At the r2SCAN level, HfTa4Ru5 [P4/mmm] shows an average Bader charge of Hf of 1.51 e, an average Bader charge of Ta of 1.21 e and an average Bader charge of Ru of -1.27 e.
According to r2SCAN+rVV10, K4CdAs2 [R-3m] has an n-type DOS effective mass of 0.26 m₀, an effective DOS Nc (T = 300 K) of 3.3e+18 cm^-3, an energy of the next conduction band above the lowest one of 2.05 eV, a mh* of 3.3 m₀, a mh* (DOS) of 7.7 m₀ and a valence-band effective DOS at 300 K of 5.3e+20 cm^-3.
At the r2SCAN+rVV10 level, PdSb4 [P21/c] shows a Vzz(Pd) of -2.29 ×10²¹ V/m², a Pd quadrupolar asymmetry parameter ηQ of 0.33, an unsigned quadrupole coupling constant (QCC) of Pd of 36.5 MHz and a highest pure quadrupole resonance frequency of palladium of 10.7 MHz.
According to r2SCAN+rVV10, Cs2PoBr4Cl2 [I4/mmm] has an average Bader charge of Cs of 0.87 e, an average Bader charge of Po of 1.76 e, an average Bader charge of Br of -0.56 e and an average Bader charge of Cl of -0.63 e.
At the r2SCAN+U level, SrSnVF6 [P-31c] shows a single-crystal elastic constant C11 of 114 GPa, a single-crystal elastic constant C12 of 69.3 GPa, a single-crystal elastic constant C13 of 50.4 GPa, a single-crystal elastic constant C33 of 37.0 GPa, a single-crystal elastic constant C44 of 27.2 GPa and a single-crystal elastic constant C15 of 0.9 GPa.
According to r2SCAN+rVV10, Ag2BeSnSe4 [I-42m] has a per-atom electron population of the occupied Ag(4d) states of 9.8, an occupied Ag 4d band center relative to the valence band maximum of -3.56 eV, a per-atom electron population of the occupied Sn(5s) states of 1.3, an occupied Sn 5s band center relative to the valence band maximum of -8.43 eV, a per-atom electron population of the occupied Sn(5p) states of 2.0 and a per-atom electron population of the occupied Se(4p) states of 4.6.
At the r2SCAN level, PbCuAsS3 [Pmn21] shows an effective mass of holes in the a direction of 0.43 m₀, a c-axis hole mass mh,c of 1.9 m₀ and a hole effective mass along [010] of 2.9 m₀.
At the r2SCAN level, V4ZnGaC2 [P-6m2] shows a Vzz(Zn) of -6.69 ×10²¹ V/m², a Zn quadrupolar asymmetry parameter ηQ of 0.00, an unsigned quadrupole coupling constant (QCC) of Zn of 19.7 MHz, a highest pure quadrupole resonance frequency of zinc of 5.92 MHz, a Vzz(Ga) of -13.3 ×10²¹ V/m² and a Ga quadrupolar asymmetry parameter ηQ of 0.00.
At the r2SCAN+U level, Mn3SbO8 [P63mc] shows a volume scaling exponent of the magnetic moment of 0.47 and an inverse volume compressibility of 137 GPa.
At the r2SCAN level, alpha-Rb2Al2O(BO3)2 shows a bandgap pressure coefficient αP of 163 meV/GPa, a calculated hydrostatic deformation potential of the gap (dE_g/dlnV) of -5.94 eV, a calculated direct-gap volume deformation potential aV of -6.03 eV and an inverse volume compressibility of 36.5 GPa.
At the r2SCAN+rVV10 level, CsRbHfBr6 [P-31c] shows an average Bader volume of Cs of 39.4 Å³, an average Bader volume of Rb of 30.0 Å³, an average Bader volume of Hf of 12.5 Å³ and an average Bader volume of Br of 41.9 Å³.
At the r2SCAN+rVV10 level, KLiY2Se4 [Cmcm] shows a c-axis hole mass mh,c of 0.51 m₀, an effective mass of holes in the a direction of 1.8 m₀ and a hole effective mass along [010] of 1.9 m₀.
At the r2SCAN level, La2RhGe3 [P6/mmm] shows a g(EF) of 0.49 per eV per atom.
According to r2SCAN+rVV10, NaTi3Bi5 [P6/mmm] has an ε2 at 0.5 eV excluding the intraband (Drude) term of 37, an ε2 at 0.75 eV excluding the intraband (Drude) term of 26, an ε2 at 1 eV excluding the intraband (Drude) term of 20, an ε2 at 1.25 eV excluding the intraband (Drude) term of 21, an ε2 at 1.5 eV excluding the intraband (Drude) term of 11 and an ε2 at 2 eV excluding the intraband (Drude) term of 12.
According to r2SCAN+U, SrFeO3 (strontium ferrate(IV)) [C2221] has a theoretical density of 5.26 g/cm³. Experiment gives SrFeO3 (perovskite, Pm-3m) a density of 5.488 g/cm³ (from unit-cell volume).
At the r2SCAN level, RbInH4 [I41/a] shows a calculated Eg of 4.55 eV.